Simulation summary

Within GGA-PBEsol, the B-type yttrium oxide (001) surface (22.5 Å thin film) is found to have an ionization potential (IP) of 2.52 eV.

Within HSE06+D3(BJ), a freestanding sheet of trigonal Li2RuBr6 [P-31m] (1 ML) (remark: doubtful: the cells may be in different spin or electronic states, so their differences needn't come from the stated change) is found to have an ionization potential (IP) of 7.45 eV.

the hexagonal YTlSSe (11-20) surface [P6_3mc] (6.0 Å thin film) was studied in HISS, where its ionization potential (IP) equals 4.90 eV.

the trigonal Hg2Zn2S3Te (11-20) surface [P3m1] (10.1 Å thin film) was studied in HISS, where its ionization potential (IP) equals 5.68 eV.

Within r2SCAN+rVV10+SOC, the rhombohedral Pb2STe (11-20) surface [R3m] (8.5 Å thin film) is found to have an ionization potential (IP) of 4.91 eV.

the rhombohedral Cd3ZnSTe3 (11-20) surface [R3m] (11.0 Å thin film) was studied in r²SCAN, where its ionization potential (IP) equals 5.59 eV.

Within r²SCAN, the rhombohedral CsScS2 (11-20) surface [R3m] (13.4 Å thin film) is found to have an ionization potential (IP) of 3.97 eV.

Within mBEEF, a sheet of Li2PtBr6 [P-31m] (1 layer) is found to have an ionization potential (IP) of 7.72 eV.

Within BLYP, the (110) surface of SrGeV2O8 [C2/m] (9.2 Å film) is found to have an ionization potential (IP) of 8.00 eV.

V_{S} (q = 0) (site 2 of 2) in a sheet of ZrS2Br2 (simulation box of 30 atoms) was studied in GGA-PBEsol (remark: doubtful), where its ionization potential (IP) equals 6.11 eV.

The (110) surface of cubic BAs [F-43m] (6.8 Å film) was studied in LDA, where its ionization potential (IP) equals 5.50 eV.

Within HISS+SOC, the (11-20) surface of KIrS2 [R3m] (12.9 Å film) is found to have an ionization potential (IP) of 4.11 eV.